Calculated properties

Ni [#225], atomic S_ads on the (111) face, surface: vicinal (557) (no reconstruction), step: type A (close-packed, square microfacet), terrace width: 12.0 Å, coverage: 1 S per 7.3 Å of step, site: terrace-center hcp, coordination: 3 terrace Ni by r2SCAN+rVV10 on rescaled PBEsol geometries -> magnetic moment of S 0.1 μB